First-principles data

Mo solute at the fcc Cu Σ3 (112)[1-10] STGB, substituting for Cu, 6.39 solute atoms per nm² | LAK + Landauer transport (remark: the same calculation in r2SCAN missed its lab check on pure metals' clean boundaries; may not be converged) | specific resistance added to the clean boundary's 0.863 fΩ m² | specific resistance 0.972 fΩ m² | mean electron reflection probability 52.2 % | Landauer conductance per area 0.5375 ×10¹⁵ S/m²
Ta(110) with a terrace F density of 3.3 per nm², etch step *TaF3 + *F → TaF4(g) (the Ta is an adatom, and takes F from the terrace), 1.23 nm² cell | RPBE//r2SCAN+rVV10 (remark: not checked against measurements; the initial surface has a lower form) | reaction energy (to the adsorbed products, before desorption) -0.41 eV | reaction energy (to the adsorbed product in its lowest form found) -0.45 eV
Si(100)-(2×1), with one H on each dimer atom, reaction Si-H* + Sb(NMe2)3 → Si-Sb(NMe2)2* + HNMe2 (ligand exchange on a hydrogen-ended surface), 1.18 nm² cell | rev-vdW-DF2//r2SCAN+rVV10 (remark: not checked against measurements; includes a rearrangement after desorption) | desorption energy of the gaseous product -0.11 eV
rutile TiO2 (space group P42/mnm), Ir on Ti's site, charge +1, spin 1, about D2h symmetry, nucleus: Ir with 6 O at 1.91 to 1.97 Å, part of the defect and with the most spin | DD-PBE0 on HSE06 geometries | net spin on the atom (in its Voronoi cell) 1.104 electrons
the aqueous cleavage of the Al-N bond of Al(OH)2(H2O)-NH2 (a cluster model of AlN) by H3PO4, 3 further explicit waters, etchant at 1 mol/L, a path on which the metal first binds the new group | r2SCAN-D4/SMD//B3LYP-D4 (remark: this method missed its lab check; the change with temperature is unreliable; the metal has fewer neighbors than in many solids, so may react far more easily than its film; the metal may hold too few waters; ωB97M-V's barriers on metals are below measured ones) | log10 of the Eyring rate per bond in s⁻¹ (80 °C, 1 mol/L of etchant) 6.9 | log10 of the Eyring rate per bond in s⁻¹ (160 °C, 1 mol/L of etchant) 8.2
α-aluminum(III) oxide (space group R-3c), Re atom occupying an Al lattice site (Re(Al)), net spin 1 μB at charge -3 and 0 μB at charge -4 | r2SCAN (remark: one charge is never the lowest (negative U); an unsure charge correction; such energies were too low in their lab check) | vertical photoionization energy (electron release from charge -4) 2.35 eV | vertical emission energy if radiative (hole capture at charge -4) 4.80 eV
Ti2N (space group P42/mnm), Cr migration by the vacancy mechanism, on Ti's site, paired with a vacancy of Ti | RPBE on r2SCAN geometries | magnetic moment of Cr (in the lowest state) 1.19 μB
hexagonal lanthanum sesquioxide, Zn atom occupying a La lattice site (Zn(La)), charge -2, spin 1/2, about Cs symmetry, nucleus: Zn with 3 O at 2.13 to 2.14 Å, part of the defect and with the most spin | DD-PBE0 on HSE06 geometries (remark: this charge is never the stable one) | quadrupole coupling eQVzz/h of ⁶⁷Zn 6.90 MHz | net spin on the atom (in its Voronoi cell) 0.473 electrons
amorphous InGaZnO_x (In/Ga/Zn molar ratio 2/1/3), O atom (bonded to 2 In, 1 Ga and 1 Zn; 3.97 Å from the defect) at an O vacancy holding two H (charge 0; as two H on metals; the missing O was bonded to 1 Ga and 3 Zn; nearest metals Zn at 1.9 Å, Zn at 2.0 Å, Zn at 2.5 Å, Ga at 3.2 Å and Zn at 3.3 Å) | r2SCAN (remark: such values missed their lab check; a learned potential made the glass) | quadrupole coupling C_Q of ¹⁷O 2.78 MHz | field-gradient asymmetry η 0.55
amorphous In-Ga mixed oxide with a molar In-to-Ga ratio of 3:1, O atom (bonded to 5 In at 2.23 to 2.56 Å), defect-free, quenched sample 5 | r2SCAN with semicore states (remark: such values missed their lab check; a learned potential made the glass) | quadrupole coupling C_Q of ¹⁷O -1.37 MHz
a-InGaZnO4 at a surface coverage of 6.9 OH/nm², reaction O-H* + Si2H6 → O-SiH3* + SiH4 (first ligand exchange), 1.16 nm² cell | r2SCAN+rVV10 (remark: one patch of a glass that a learned potential made; charges from the smooth valence density) | Bader charge of the reacting O atom at the transition state -1.49 e | Bader charge of the reacting H atom at the transition state 0.65 e
gaseous InCl(OH), name: chloro(hydroxo)indium | binary-encounter-Bethe (BEB) theory on G0W0 levels//ωB97X-D3(BJ) (remark: this method missed its lab check) | peak total electron-impact ionization cross section 9.86 Å²
the gas-phase ion-pair formation e⁻ + C2F5CH=CH2 → CH2CHCF2⁺ + CF3⁻ + e⁻, parent molecule: 3,3,4,4,4-pentafluoro-1-butene | CCSD(T)//ωB97X-D3(BJ) (remark: not checked against measurements) | thermochemical threshold energy at 0 K 9.64 eV
zinc-blende carborundum, complex of an Al atom occupying a Si lattice site and a C-on-Si antisite (Al(Si)–C(Si)), 3C polytype, charge -1, Cs symmetry, local vibrational mode: the highest of 4, mostly of atoms other than the defect's C, in a phonon gap | r2SCAN | share of the mode's kinetic energy (on a C 1.64 Å from the defect's C) 0.29 | share of the mode's kinetic energy (on a C 1.70 Å from the defect's C, the higher in share of 2 such) 0.15 | share of the mode's kinetic energy (on a C 1.68 Å from the defect's C) 0.11 | share of the mode's kinetic energy (on a nearby C) 0.07 | share of the mode's kinetic energy (on a C 1.70 Å from the defect's C, the lower in share of 2 such) 0.04 | share of the mode's kinetic energy (on a nearby Al) 0.02
clean Pd(111) surface, Mo atom (in C5MoO5; bonded to 4 C and O, and to 2 Pd of the surface) of reacted Mo(CO)6 (split into C5MoO5 (on Pd) and CO (on Pd)), coverage 0.95 per nm² | RPBE ΔSCF on r2SCAN+rVV10 geometries (remark: its lab check passed, but had no case like this; its calibration, in a metal, may not carry over; other products may be lower; less sure for a transition metal in a compound) | core-level Mo 3d5/2 binding energy (from the Fermi level, calibrated to one measured line) 227.65 eV
Zr at the (21-31) twin boundary in hcp Ru, one solute atom per 0.93 nm² | RPBE (remark: only its sign in r2SCAN was checked against measurements) | Rice-Wang change in the work of separation per solute atom (negative if embrittling) (solute at its most stable site on either fracture surface) -0.58 eV